Computed values

DFT-PBEsol gives rhombohedral TiSiC2 (R3m, No. 160) a volume per atom of 11.6 Å³/atom.
DFT-PBEsol predicts that monoclinic Ti4Nb2C3N3 (Pm, No. 6) (+0.8% biaxial strain in the (001) plane) has a mean density of states in a window of roughly ±0.4 eV centred on EF of 0.336 states/eV per atom, an E_strain of 2.082 meV per atom and an average in-plane stress (σxx + σyy)/2 (tensile > 0) of 4.290 GPa.
DFT-PBE gives cubic VGe3 (Pm-3n, No. 223) (-0.75% uniaxial strain along [111]) a mean density of states in a window of roughly ±0.2 eV centred on EF of 0.538 states/eV per atom and a largest local magnetic moment (spin contribution) of 1.398 Bohr magnetons.
EAM (force field) gives AuBe5-type ZrNi5 (-2.4% biaxial strain in the (111) plane) an E_strain of 12.39 meV per atom and an average in-plane stress (σxx + σyy)/2 (tensile > 0) of -7.140 GPa.
DFT-PBE predicts that monoclinic CuSnZn2O4 (C2/m, No. 12) (+0.75% biaxial strain in the (001) plane) has an a of 11.84 Å, a lattice parameter b of 3.324 Å, a lattice parameter c of 6.316 Å, a D_calc of 5.826 g/cm3, an average distance from each atom to its closest neighbor of 1.957 Å and a d_min(Sn–first shell) of 2.126 Å.
PBE+D3(BJ) predicts that rhombohedral CuBiAsCl (R3m, No. 160) (at 1 GPa) has a volume per atom of 25.9 Å³/atom.
PET-MAD-S 1.6 (machine-learned potential) predicts that Ti4WC2N3 (R3m) has a volume per atom of 9.9 Å³/atom.
PBE0@PBE predicts that Cd4PTe2Br (Pmm2) has a theoretical band-gap energy of 1.53 eV.
DFT-PBE predicts that rhombohedral Ga3PO7 (R3m, No. 160) has a theoretical band-gap energy of 3.08 eV.
CHGNet 0.3.0 (machine-learned potential) gives tetragonal AgNi (P4/mmm, No. 123) (-2.4% uniaxial strain along [001]) an E_strain of 2.055 meV per atom and a uniaxial stress (+ tensile, − compressive) of -1.835 GPa.
PBE+U predicts that rhombohedral Cs4Mn3CoF12 (R-3m, No. 166) has a volume per atom of 17.8 Å³/atom.
DFT-PBEsol gives rhombohedral FeAu2CdZn4 (R-3m, No. 166) a net spin moment of 0.29 μB per atom.
PBE+D3(BJ) gives trigonal Bi3Te2S (P-3m1, No. 164) a theoretical band-gap energy of 0.00 eV.
DFT (LDA) predicts that orthorhombic Al4P2AsSb (Pmm2, No. 25) (at 6 GPa) (remark: doubtful: the gap is so narrow that the bands may be inverted) has an effective mass of electrons of 0.26 m_e.
HSEsol predicts that trigonal PbZn5Se3Te3 (P3m1, No. 156) (remark: doubtful: the gap is so narrow that the bands may be crossed or inverted) has a theoretical direct gap Eg,dir of 0.677 eV.
DFT-PBEsol predicts that cubic perovskite CsCdF3 (+2% biaxial strain in the (001) plane, other dimensions held) has an E_strain of 5.170 meV per atom and an average in-plane stress (σxx + σyy)/2 (tensile > 0) of 2.645 GPa.
hybrid DFT (HSE06) gives orthorhombic Al3B5N8 (Amm2, No. 38) a theoretical band-gap energy of 4.06 eV.
DFT (r2SCAN) predicts that FeSb2 (Pnnm) (remark: doubtful: it includes the strain energy of another functional's geometry) has an E_f of 0.13 eV atom⁻¹. Measurements on it find a formation enthalpy of -15.1 kJ/mol (298 K).
MACE-MPA-0 (machine-learned potential) gives trigonal TaTi2C2Si (P3m1, No. 156) (remark: without LO-TO splitting) a top zone-centre optical mode of 652 1/cm.
GLLB-SC predicts that trigonal Cd3Be3S5Se (P3m1, No. 156) (+1% uniaxial strain along [0001]) has a harmonic average of the effective mass of holes over crystal directions of 0.654 m_e.
MACE-MPA-0+D3(BJ) (machine-learned potential) predicts that hexagonal Sc2InGaO6 (P-6m2, No. 187) has a compression modulus of 167 GPa.
WC predicts that orthorhombic InGaAl4P6 (C222, No. 21) (+0.75% uniaxial strain along [010]) (remark: doubtful) has an effective mass of electrons of 0.35 m_e.
GLLB-SC gives orthorhombic SnSi2O6 (C222, No. 21) a theoretical direct gap Eg,dir of 6.394 eV.
DFT-PBEsol gives monoclinic Zr4PtZn (C2/m, No. 12) (+2% biaxial strain in the (001) plane) a mean density of states in a window of roughly ±0.2 eV centred on EF of 0.753 states/eV per atom, an E_strain of 9.889 meV per atom and an average in-plane stress (σxx + σyy)/2 (tensile > 0) of 3.899 GPa.